Simulation summary

Crystal	Symmetry	Case	Method	Strain normal to the (0001) plane [%]
Sb2STe2	#160	+1% biaxial strain in the (0001) plane	PBE+D3(BJ)	-1.128
3R-MoSe2	R3m	+0.75% biaxial strain in the (0001) plane	PBE+D3(BJ)	-0.466